DFT results

carbon [No. 227], substitutional As dopant complexed with a native C interstitial, charge +2, C1 but nearly Cs symmetry, atom: the defect's C, with 3 C as neighbours by r2SCAN → single-atom (Einstein) wavenumber (stiffest axis, with all other atoms held) 1447 cm-1, single-atom (Einstein) wavenumber (middle axis, with all other atoms held) 1265 cm-1, single-atom (Einstein) wavenumber (softest axis, with all other atoms held) 743 cm-1
diamond cubic silicon, substitutional S dopant complexed with interstitial Cl, charge 0, Cs symmetry, atom: the defect's S, with 2 Si as neighbours by RPBE at r²SCAN's lattice → single-atom (Einstein) wavenumber (stiffest axis, with all other atoms held, 64-site cell, one k-point) 361 cm-1
zincblende gallium phosphide [No. 216], Si-on-Ga substitution complexed with interstitial H, charge 0, C3v symmetry, atom: the defect's H, with 1 Si as neighbours by r2SCAN → single-atom (Einstein) wavenumber (stiffest axis, with all other atoms held) 1804 cm-1, single-atom (Einstein) wavenumber (middle axis, with all other atoms held) 951 cm-1, single-atom (Einstein) wavenumber (softest axis, with all other atoms held) 951 cm-1
corundum (alumina), C-on-O substitution complexed with a Si-on-Al substitution, charge 0, C1 symmetry, atom: the defect's C, with 1 Si and 3 Al as neighbours by r2SCAN → single-atom (Einstein) wavenumber (stiffest axis, with all other atoms held) 919 cm-1, single-atom (Einstein) wavenumber (middle axis, with all other atoms held) 763 cm-1, single-atom (Einstein) wavenumber (softest axis, with all other atoms held) 553 cm-1